Simulation summary

At the sX-LDA level, Ga3BN2Sb2 in Pm, monoclinic shows a density of states N(E) averaged over approximately EF ± 0.2 eV of 0.215 states/eV per atom. At the r2SCAN+D3(BJ) level, Ti2Ag in I4/mmm, tetragonal (-2.25% axial strain along [001] at fixed cross-section) shows a density of states N(E) averaged over approximately EF ± 0.2 eV of 0.511 states/eV per atom, an average Fermi velocity of 4.047 10⁵ m/s, an elastic strain energy of 4.055 meV atom⁻¹ and a stress along the uniaxial loading direction (positive for tension) of -3.795 GPa. According to r²SCAN, Ca2Au4GaGe3 in P-4m2 (+1% uniaxial strain along [001]) has a density of states N(E) averaged over approximately EF ± 0.2 eV of 0.387 states/eV per atom. According to GGA-PBEsol, IrCuO3 in C2/m, monoclinic (remark: doubtful: the average over energy may be far from the value at the Fermi level itself, and can even change the other way) has a density of states N(E) averaged over approximately EF ± 0.2 eV of 0.701 states/eV per atom.